Calculated properties

Compound, Symmetry, Functional, ΔHf [eV per atom]
trigonal CaSb₄Te₄, #164, r²SCAN+rVV10, -0.46